DFT results

Formula	Symmetry	Method	Result
monoclinic Ca₂Ag₂F₇	C2/m, #12	r²SCAN	saturation magnetisation μ_0M_s 0.071 T; spin polarization ratio at the Fermi level -100 %
orthorhombic YMg₄Ir	Pmma, #51	r²SCAN	mean Y Bader volume 21.5 Å3; mean Mg Bader volume 13.7 Å3; mean Ir Bader volume 56.3 Å3
trigonal AcScTeO₆	P312, #149	HSE	calculated minimum vertical gap between the valence and conduction bands 4.79 eV; calculated band gap with SOC 4.72 eV; calculated minimum vertical band gap in the presence of SOC 4.72 eV
tetragonal CrCo₂Zn₂	I4/mmm, #139	r²SCAN	mean Bader charge on chromium atoms 0.68 e; mean Bader charge on cobalt atoms -0.39 e; mean Bader charge on zinc atoms 0.05 e
tetragonal MgTa₂Co₂	P4/mbm, #127	r²SCAN	mean Mg Bader volume 5.7 Å3; mean Ta Bader volume 17.6 Å3; mean Co Bader volume 17.2 Å3
Sr10N5Br4Cl	R-3m	r2SCAN + SOC	SOC-induced valence-band spin splitting 0.00 meV; α (VB spin splitting) 0.00 eV Å; conduction-band spin splitting 0.00 meV; spin-splitting strength α in the conduction band 0.00 eV Å
tetragonal BaIr₂Sn₂	P4/nmm, #129	r²SCAN	closest Ir–Sn contact distance 2.68 angstrom; closest Ba–Sn contact distance 3.51 angstrom
tetragonal NaCd₂AlSe₄	I4̄2m, #121	r2SCAN+rVV10	closest Al–Se contact distance 2.38 angstrom; closest Cd–Se contact distance 2.66 angstrom; closest Na–Se contact distance 2.80 angstrom